{"formula": "the aqueous equilibrium [VOF3(H2O)]⁻ + F⁻ ⇌ [VOF4(H2O)]²⁻", "xc": "ωB97M-V/SMD//B3LYP-D4 with 12 explicit outer waters", "remark": "this method missed its lab check; the method's mean absolute error on like measurements is 1.8 log units", "log10 of the stability constant at 25 °C": 3.0, "standard reaction free energy ΔG° at 25 °C [kJ mol⁻¹]": -17.3}
{"formula": "the aqueous equilibrium [Hg(H2O)6]²⁺ + C3H3N2⁻ ⇌ [Hg(C3H4N2)(OH)(H2O)2]⁺ + 3 H2O", "case": "ligand, in any protonation state: pyrazole", "xc": "r2SCAN-D4/SMD//B3LYP-D4 with 12 explicit outer waters", "remark": "the same calculation in ωB97M-V/SMD missed its lab check; the method's mean absolute error on like measurements is 1.9 log units; a structure keeps a stray imaginary mode", "log10 of the stability constant at 25 °C": 14.5}
{"formula": "complexation equilibrium [Ru(NO3)(H2O)5]²⁺ + NO3⁻ ⇌ [Ru(NO3)2(H2O)4]⁺ + H2O in water", "case": "ligand, in any protonation state: nitrate", "xc": "r2SCAN-D4/SMD//B3LYP-D4 with no outer waters", "remark": "the same calculation in ωB97M-V/SMD missed its lab check; the method's mean absolute error on like measurements is 8.8 log units", "log10 of the stability constant at 25 °C": 6.2}
{"formula": "reaction [Zn(C2H8N2)(H2O)4]²⁺ + C2H8N2 ⇌ [Zn(C2H8N2)2(H2O)2]²⁺ + 2 H2O in aqueous solution", "case": "ligand, in any protonation state: ethylenediamine", "xc": "ωB97M-V/SMD//B3LYP-D4 with 12 explicit outer waters", "remark": "this method missed its lab check; the method's mean absolute error on like measurements is 1.8 log units; a structure keeps a stray imaginary mode", "log10 of the stability constant at 25 °C": 7.6, "standard reaction free energy ΔG° at 25 °C [kJ mol⁻¹]": -43.4}